DFT results

Q: What does DFT-PBEsol give for trigonal ZrTiN2 (space group P3m1, #156) (+1% biaxial strain in the (0001) plane)?
A: The density of states within about 0.4 eV of the Fermi level is 0.359 states/eV per atom.

Task: estimate the rigid-ion Morse (force field) result for tetragonal Zr2GeSiO8 (space group I-4, #82) (-3% uniaxial strain along [100], other dimensions held).
Answer: energy relative to the unstrained cell 15.13 meV/atom and uniaxial stress, positive in tension -16.18 GPa

Task: estimate the MACE-MPA-0 (machine-learned potential) result for hexagonal Ti12In2TlSn (space group P-6m2, #187).
Answer: elastic constant C44 31.41 GPa

Q: What does PBE+D3(BJ) give for Sc2TeSe (space group P3m1)?
A: The energy of formation is -1.26 eV/atom.

Task: estimate the PBE+D3 result for trigonal InGa3Se4 (space group P3m1, #156).
Answer: hole mass (harmonic mean over directions) 0.178 m_e

Q: What does DFT (r2SCAN) give for YGa5N6 (space group P-3m1) (on the lattice of YSc5N6)?
A: The mean distance to the nearest neighbour is 2.274 Å and the mean distance from the Ga site to its 6 nearest neighbours is 2.266 Å.

Q: What does DFT-PBE give for hexagonal Pd4GeSi (space group P-6, #174) (-1.5% biaxial strain in the (0001) plane)?
A: The density of states within about 0.4 eV of the Fermi level is 0.214 states/eV per atom.

Q: What does DFT (LDA) give for tetragonal MnFeSb (space group P4/nmm, #129) (remark: doubtful: it includes the strain energy of another functional's geometry)?
A: The energy of formation is 0.10 eV/atom.